DFT results

DFT-PBEsol run on Be-doped wurtzite Al0.67Sc0.33N with 12.5% cation substitution and compensating N vacancies on 4.17% of N sites, zero stress, single Al26Sc16Be6N46 SQS, homogeneous polarization switching via the nonpolar h-BN-like phase (remark: the same calculation in r2SCAN+rVV10 missed its lab check; real films switch at far lower fields) finished: forward-switching intrinsic E_c, from the steepest gradient of the energy–polarization path = 9.8 MV/cm, ideal coercive field from the steepest point of the switching energy profile, backward = 9.4 MV/cm
r²SCAN ΔSCF on r²SCAN+rVV10 geometries run on amorphous SiO2 with 4.1 Si-CH3 per nm², C atom (in a molecule with no bond to the surface; bonded to O and 2 C; one of 2 alike) of intact adsorbed hexafluoroacetylacetone (enol), coverage 0.69 per nm² (remark: its lab check passed, but had no case like this; one small patch, and a learned potential made the glass; at best metastable, as a reacted form is lower) finished: C 1s binding energy (referenced to the vacuum level of the adsorbate-free surface, calibrated to one measured line) = 293.09 eV